First-principles data

| formula | case | functional | remark | result |
|---|---|---|---|---|
| aluminum nitride (AlN) | Ga–Ga defect pair (Ga_{Al}–Ga_{Al}), charge 0, atom: Ga with 4 N at 1.94 to 1.95 Å, part of the defect | HSE06 ΔSCF on r2SCAN geometries | such values missed their lab check, which had only other elements | Ga 2p core-level binding energy shift relative to substitutional Ga on the Al site in charge state 0 -0.03 eV |
| amorphous In-Ga-Zn oxide (In:Ga:Zn = 1:4:1) | Ga atom (with a share of the trapped electrons; neighbours O at 1.96, 1.96 and 1.96 Å; nearest metal In at 2.67 Å; 1.53 Å from the defect) at an O vacancy with one H 2.0 Å away (charge -1; as H on metal; the missing O was bonded to 1 In and 2 Ga; the metals nearest to the vacant site are Ga at 1.5 Å, In at 1.6 Å, Ga at 2.3 Å, Ga at 3.3 Å and Zn at 3.6 Å) | r2SCAN ΔSCF | not checked against measurements; a learned potential made the glass; metals trap two of the electrons, and in HSE06 such forms are almost never as stable as charge +1; without the cell's charged background, about 0.2 eV higher per unit of positive charge | ΔE_B(Ga 2p) with respect to the pristine-film Ga average 0.17 eV |
| amorphous In-Ga-Zn oxide (In:Ga:Zn = 1:2:1) | Ga atom (with a share of the trapped electrons; neighbours O at 1.94, 2.01 and 2.07 Å; nearest metal Zn at 2.46 Å; 1.85 Å from the defect) at an O vacancy holding one H (charge -1; as H on metal; the missing O was bonded to 1 In, 1 Ga and 1 Zn; nearest metals Zn at 1.7 Å, Ga at 1.9 Å, In at 2.6 Å, Ga at 3.0 Å and Ga at 3.4 Å) | HSE06 ΔSCF on r2SCAN geometries | not checked against measurements; a learned potential made the glass; it may ionize in a larger cell; metals trap two of the electrons, and in HSE06 such forms are almost never as stable as charge +1; without the cell's charged background, about 0.2 eV higher per unit of positive charge | ΔE_B(Ga 2p) with respect to the pristine-film Ga average -0.77 eV |
| polar-oriented Al₀.₂₅Ga₀.₇₅N with Si₃N₄ overlayers | Ga atom (bonded to 3 N at 1.96 to 1.98 Å; 1.9 Å from the defect's centre; 5.8 Å into the Al0.25Ga0.75N from the interface at the metal face (0001) of Al0.25Ga0.75N) at an N vacancy (charge +1; 5.8 Å into the Al0.25Ga0.75N from the interface at the N face (000-1) of Al0.25Ga0.75N) in a stack | HSE06 ΔSCF | atoms' shifts narrowly missed their lab check; one small model of the interface | Ga 2p core-level shift relative to the same atom in the defect-free structure 0.27 eV |
| amorphous In-Ga-Zn oxide (In:Ga:Zn = 2:3:1) | Ga atom (neighbours O at 1.85, 1.87 and 1.88 Å; H at 1.55 Å; nearest metal Ga at 2.95 Å; 1.55 Å from the defect) at an O vacancy holding two H (charge 0; as two H on metals; the missing O was bonded to 1 In, 2 Ga and 1 Zn; nearest metals Ga at 2.0 Å, Ga at 2.2 Å, In at 2.3 Å, Zn at 2.8 Å and Ga at 3.4 Å) | HSE06 ΔSCF on r2SCAN geometries | not checked against measurements; a learned potential made the glass | ΔE_B(Ga 2p) with respect to the pristine-film Ga average -0.32 eV |
| amorphous gallium-zinc oxide (2:1 Ga:Zn) | Ga atom (neighbours O at 1.81, 1.84, 1.84 and 1.89 Å; nearest metal Zn at 2.87 Å; 3.58 Å from the defect) at interstitial H (charge +1; as a hydroxyl; nearest metals Zn at 2.4 Å, Ga at 2.4 Å, Ga at 2.6 Å, Zn at 2.6 Å and Ga at 2.8 Å) | LAK ΔSCF on r2SCAN geometries | not checked against measurements; a learned potential made the glass; includes a lasting rearrangement of the glass; without the cell's charged background, about 0.2 eV higher per unit of positive charge | ΔE_B(Ga 2p) with respect to the pristine-film Ga average 0.09 eV |
| amorphous InGaZn₄O₇ capped with amorphous HfO₂ | Ga atom (bonded to 3 O at 1.86 to 1.92 Å and 1 N at 1.87 Å; bonded to the added N; 0.6 Å into the amorphous InGaZn4O7 from the interface) at an O vacancy with added N (charge -1; 0.9 Å into the amorphous InGaZn4O7 from the interface) in a stack | PBEsol ΔSCF on HSE06 geometries | atoms' shifts narrowly missed their lab check; one small model of the interface | Ga 2p core-level shift relative to the same atom in the defect-free structure -0.42 eV; contribution of initial-state effects to the gallium 2p XPS shift compared with the same atom without the defect -0.22 eV; final-state contribution to the Ga 2p core-level shift relative to the same atom without the defect -0.20 eV |
| pseudomorphic Al₀.₂₅Ga₀.₇₅N layer on a GaN(0001) substrate | Ga atom (bonded to 3 N at 1.93 to 1.94 Å; 2.0 Å from the defect's centre; 1.0 Å into the GaN from the interface at the Ga face (0001) of GaN) at an N vacancy (charge +1; 1.6 Å into the GaN from the interface at the Ga face (0001) of GaN) in a stack | HSE06 ΔSCF | atoms' shifts narrowly missed their lab check; one small model of the interface; the alloy is an ordered stand-in | Ga 2p core-level shift relative to the same atom in the defect-free structure 0.61 eV |
| amorphous In-Ga-Zn oxide (In:Ga:Zn = 2:1:3) | nearest metal to an H on metal at interstitial H (charge -1) | HSE06 ΔSCF on r2SCAN geometries | not checked against measurements; a learned potential made the glass; without the cell's charged background, about 0.2 eV higher per unit of positive charge; some sites include a lasting rearrangement of the glass; most sites probably have a lower form | site-averaged Ga 2p CLS (5 Ga sites, site BE minus mean Ga BE in the defect-free film) -0.21 eV; minimum Ga 2p core-level shift (CLS) across 5 Ga sites, referenced to the mean Ga binding energy in the defect-free film -0.45 eV; Ga 2p binding energy minus its mean over Ga atoms in the defect-free film, highest of 5 sites where the atom in question is Ga 0.29 eV; site-averaged In 3d CLS (6 In sites, site BE minus mean In BE in the defect-free film) -0.16 eV; minimum In 3d core-level shift (CLS) across 6 In sites, referenced to the mean In binding energy in the defect-free film -0.35 eV; In 3d binding energy minus its mean over In atoms in the defect-free film, highest of 6 sites where the atom in question is In 0.01 eV |
| amorphous phase of In-Ga-Zn-O with 2:1:2 cation stoichiometry | Ga atom (with a share of the trapped electrons; neighbours O at 1.88, 1.89 and 1.95 Å; nearest metal Zn at 2.46 Å; 1.91 Å from the defect) at an O vacancy (charge 0; the missing O was bonded to 1 Ga and 3 Zn; nearest metals Zn at 1.2 Å, Ga at 1.9 Å, Zn at 2.3 Å, Zn at 2.6 Å and Zn at 3.6 Å) | LAK ΔSCF on r2SCAN geometries | not checked against measurements; a learned potential made the glass | ΔE_B(Ga 2p) with respect to the pristine-film Ga average -0.78 eV |
| amorphous indium-gallium oxide (2:1 In:Ga) | Ga atom (neighbours O at 1.82, 1.86 and 1.94 Å; H at 1.66 Å; nearest metal In at 3.16 Å; 1.66 Å from the defect) at an O vacancy holding one H (charge +1; as H on metal; the missing O was bonded to 2 In and 1 Ga; nearest metals Ga at 1.9 Å, In at 2.1 Å, In at 2.4 Å, Ga at 3.0 Å and In at 3.1 Å) | r2SCAN ΔSCF | not checked against measurements; a learned potential made the glass; without the cell's charged background, about 0.2 eV higher per unit of positive charge | ΔE_B(Ga 2p) with respect to the pristine-film Ga average 0.38 eV |
| amorphous phase of In-Ga-Zn-O with 3:1:1 cation stoichiometry | Ga atom (with a share of the trapped electrons; neighbours O at 1.90, 1.91, 2.09 and 2.21 Å; nearest metal In at 2.65 Å; 1.59 Å from the defect) at an O vacancy (charge 0; the missing O was bonded to 1 In and 2 Ga; nearest metals In at 1.5 Å, Ga at 1.6 Å, Ga at 2.4 Å, Zn at 2.7 Å and In at 3.4 Å) | LAK ΔSCF on r2SCAN geometries | not checked against measurements; a learned potential made the glass | ΔE_B(Ga 2p) with respect to the pristine-film Ga average 0.12 eV |
| amorphous gallium-zinc oxide (1:1 Ga:Zn) | Ga atom (neighbours O at 1.81, 1.82, 1.83 and 1.88 Å; nearest metal Zn at 3.12 Å; 2.46 Å from the defect) at interstitial H (charge +1; as a hydroxyl; nearest metals Zn at 2.5 Å, Ga at 2.5 Å, Ga at 2.5 Å, Ga at 2.6 Å and Zn at 2.8 Å) | HSE06 ΔSCF on r2SCAN geometries | not checked against measurements; a learned potential made the glass; includes a lasting rearrangement of the glass; without the cell's charged background, about 0.2 eV higher per unit of positive charge | ΔE_B(Ga 2p) with respect to the pristine-film Ga average 0.34 eV |
| amorphous InGaZnO₄ capped with amorphous SiO₂ | Ga atom (bonded to 4 O at 1.81 to 1.90 Å; 4.0 Å from the defect's centre; 3.0 Å into the amorphous InGaZnO4 from the interface) at an O vacancy with added H (charge +3; 3.0 Å into the amorphous InGaZnO4 from the interface) in a stack | r2SCAN ΔSCF on HSE06 geometries | atoms' shifts narrowly missed their lab check; one small model of the interface; includes a wider rearrangement of the stack; an unsure alignment; atoms move off their sites; the passivant doesn't stay bonded at the defect | E_B − ⟨E_B⟩ for Ga 2p (average taken inside the amorphous InGaZnO₄ without the defect) -0.02 eV |
| amorphous Ga-Zn oxide (Ga:Zn = 5:1) | Ga atom (with a share of the trapped electrons; neighbours O at 1.92, 1.98 and 2.09 Å; nearest metal Zn at 2.47 Å; 3.84 Å from the defect) at interstitial H (charge -1; as a hydroxyl; nearest metals Ga at 2.5 Å, Zn at 2.6 Å, Ga at 2.7 Å, Zn at 2.8 Å and Ga at 3.0 Å) | HSE06 ΔSCF on r2SCAN geometries | not checked against measurements; a learned potential made the glass; metals trap two of the electrons; without the cell's charged background, about 0.2 eV higher per unit of positive charge | ΔE_B(Ga 2p) with respect to the pristine-film Ga average -0.62 eV |
| amorphous indium-gallium oxide (1:5 In:Ga) | Ga atom (with a share of the trapped electrons; neighbours O at 1.86, 1.90 and 1.96 Å; nearest metal Ga at 2.62 Å; 1.41 Å from the defect) at an O vacancy (charge 0; the missing O was bonded to 1 In and 2 Ga; nearest metals Ga at 1.3 Å, Ga at 1.4 Å, In at 2.6 Å, Ga at 3.3 Å and In at 3.7 Å) | HSE06 ΔSCF on r2SCAN geometries | not checked against measurements; a learned potential made the glass | ΔE_B(Ga 2p) with respect to the pristine-film Ga average -0.66 eV |
| gallium phosphide (GaP) | Cl substitutional on P (Cl_{P}), charge 0, atom: Ga with 3 P at 2.37 to 2.65 Å, 1 Ga at 2.71 Å and 1 Cl at 2.90 Å, 2.9 Å from the defect | HSE06 ΔSCF on r2SCAN geometries | such values missed their lab check, which had only other elements; one k-point can split like atoms by about 0.3 eV | ΔE_B(Ga 2p) relative to the perfect crystal -0.31 eV |
| amorphous indium-gallium oxide (1:2 In:Ga) | Ga atom (with a share of the trapped electrons; neighbours O at 1.88, 1.88 and 1.93 Å; nearest metal Ga at 2.78 Å; 1.5 Å from the defect) at an O vacancy (charge 0; the missing O was bonded to 2 In and 2 Ga; nearest metals Ga at 1.5 Å, In at 1.8 Å, In at 2.2 Å, Ga at 2.5 Å and Ga at 3.7 Å) | r2SCAN ΔSCF | not checked against measurements; a learned potential made the glass | ΔE_B(Ga 2p) with respect to the pristine-film Ga average -0.16 eV |
| amorphous Al2O3 on amorphous InGaZnO4 | Ga atom (bonded to 4 O at 1.82 to 1.87 Å; 1.8 Å from the defect's centre; 2.5 Å into the amorphous InGaZnO4 from the interface) at an O vacancy (charge +2; 3.9 Å into the amorphous InGaZnO4 from the interface) in a stack | PBEsol ΔSCF on HSE06 geometries | atoms' shifts narrowly missed their lab check; one small model of the interface; includes a wider rearrangement of the stack; an unsure alignment | E_B − ⟨E_B⟩ for Ga 2p (average taken inside the amorphous InGaZnO₄ without the defect) -0.09 eV; Ga 2p initial-state shift with respect to the average binding energy in the interior of the amorphous InGaZnO₄ without the defect -0.04 eV; total minus initial-state Ga 2p BE shift, both measured from the mean line inside the amorphous InGaZnO₄ with the defect absent -0.05 eV |
| amorphous In-Ga-Zn oxide (In:Ga:Zn = 5:1:6) | Ga atom (neighbours O at 1.82, 1.85, 1.86 and 1.87 Å; nearest metal Zn at 2.94 Å), defect-free, quenched sample 7 | HSE06 ΔSCF on r2SCAN geometries | not checked against measurements; a learned potential made the glass | ΔE_B(Ga 2p) with respect to the pristine-film Ga average -0.09 eV |
| amorphous In₃GaZn₂O₈ capped with amorphous Al₂O₃ | Ga atom (bonded to 3 O at 1.78 to 1.81 Å and 1 F at 1.90 Å; bonded to the added F; 0.9 Å into the amorphous In3GaZn2O8 from the interface) at an O vacancy with added F (charge +1; 1.2 Å into the amorphous In3GaZn2O8 from the interface) in a stack | PBEsol ΔSCF on HSE06 geometries | atoms' shifts narrowly missed their lab check; one small model of the interface | Ga 2p core-level shift relative to the same atom in the defect-free structure 0.79 eV; contribution of initial-state effects to the gallium 2p XPS shift compared with the same atom without the defect 0.66 eV; final-state contribution to the Ga 2p core-level shift relative to the same atom without the defect 0.13 eV |
| Ga₂O₃ in the amorphous phase | Ga atom (neighbours O at 1.82, 1.88 and 1.92 Å; H at 1.54 Å; nearest metal Ga at 3.15 Å; 1.54 Å from the defect) at an O vacancy holding one H (charge -1; as H on metal; the missing O was bonded to 3 Ga; nearest metals Ga at 1.7 Å, Ga at 1.9 Å, Ga at 2.1 Å, Ga at 3.1 Å and Ga at 3.3 Å) | LAK ΔSCF on r2SCAN geometries | not checked against measurements; a learned potential made the glass; metals trap two of the electrons; includes a lasting rearrangement of the glass; without the cell's charged background, about 0.2 eV higher per unit of positive charge | ΔE_B(Ga 2p) with respect to the pristine-film Ga average -0.38 eV |
| polar-oriented GaN with SiO₂ overlayers | Ga atom (bonded to 4 N at 1.83 to 1.94 Å; 1.8 Å from the defect's centre; 1.6 Å into the GaN from the interface at the N face (000-1) of GaN) at an N dangling bond (backed by three Ga) (charge -1; 1.0 Å into the GaN from the interface at the N face (000-1) of GaN) in a stack | PBEsol ΔSCF on HSE06 geometries | atoms' shifts narrowly missed their lab check; one small model of the interface | Ga 2p core-level shift relative to the same atom in the defect-free structure -1.01 eV; contribution of initial-state effects to the gallium 2p XPS shift compared with the same atom without the defect -0.96 eV; final-state contribution to the Ga 2p core-level shift relative to the same atom without the defect -0.05 eV |
| amorphous In-Ga oxide (In:Ga = 1:1) | Ga atom (neighbours O at 1.81, 1.86 and 1.91 Å; H at 1.54 Å; nearest metal Ga at 2.95 Å; 1.54 Å from the defect) at an O vacancy with one H 3.2 Å away (charge -1; as H on metal; the missing O was bonded to 1 In and 2 Ga; the metals nearest to the vacant site are In at 1.7 Å, Ga at 1.7 Å, Ga at 2.2 Å, Ga at 2.6 Å and Ga at 3.5 Å) | LAK ΔSCF on r2SCAN geometries | not checked against measurements; a learned potential made the glass; metals trap two of the electrons, and in HSE06 such forms are almost never as stable as charge +1; includes a lasting rearrangement of the glass; without the cell's charged background, about 0.2 eV higher per unit of positive charge | ΔE_B(Ga 2p) with respect to the pristine-film Ga average -0.41 eV |
| Al2O3 on As-terminated In0.5Ga0.5As(001) | Ga atom (bonded to 3 As at 2.41 to 2.45 Å; 3.5 Å from the defect's centre; 2.9 Å into the In0.5Ga0.5As from the interface) at an As dangling bond (backed by one As, one Ga and one In) with O in place of the As (charge 0; 1.5 Å into the In0.5Ga0.5As from the interface) in a stack | PBEsol ΔSCF on HSE06 geometries | atoms' shifts narrowly missed their lab check; one small model of the interface; the alloy is an ordered stand-in | Ga 2p XPS peak shift towards higher binding energy from the mean peak position inside defect-free In₀.₅Ga₀.₅As 0.24 eV; Ga 2p initial-state shift with respect to the average binding energy in the interior of the In₀.₅Ga₀.₅As without the defect 0.25 eV; final-state contribution to the Ga 2p binding-energy shift relative to the mean line inside defect-free In₀.₅Ga₀.₅As -0.01 eV |
| amorphous gallium-zinc oxide (1:2 Ga:Zn) | Ga atom (neighbours O at 1.83, 1.84 and 1.87 Å; H at 1.62 Å; nearest metal Zn at 2.78 Å; 1.62 Å from the defect) at an O vacancy with one H 2.1 Å away (charge +1; as H on metal; the missing O was bonded to 3 Ga; the metals nearest to the vacant site are Ga at 1.9 Å, Ga at 2.2 Å, Ga at 2.4 Å, Zn at 2.6 Å and Zn at 2.7 Å) | LAK ΔSCF on r2SCAN geometries | not checked against measurements; a learned potential made the glass; without the cell's charged background, about 0.2 eV higher per unit of positive charge | ΔE_B(Ga 2p) with respect to the pristine-film Ga average 0.18 eV |
| Al₂O₃/GaN(0001) | Ga atom (bonded to 2 N at 1.92 to 1.95 Å and 2 O at 1.93 to 1.97 Å; 1.8 Å from the defect's centre; 0.9 Å into the GaN from the interface at the Ga face (0001) of GaN) at an N vacancy (charge +3; 1.5 Å into the GaN from the interface at the Ga face (0001) of GaN) in a stack | HSE06 ΔSCF | atoms' shifts narrowly missed their lab check; one small model of the interface; the glass has partly ordered; includes a wider rearrangement of the stack; atoms move off their sites | Ga 2p core-level shift relative to the same atom in the defect-free structure 1.76 eV |
| amorphous phase of In-Ga-Zn-O with 3:2:1 cation stoichiometry | Ga atom (neighbours O at 1.91, 1.91, 1.92, 1.95 and 2.01 Å; nearest metal In at 3.08 Å), defect-free, quenched sample 5 | r2SCAN ΔSCF | not checked against measurements; a learned potential made the glass | ΔE_B(Ga 2p) with respect to the pristine-film Ga average 0.10 eV |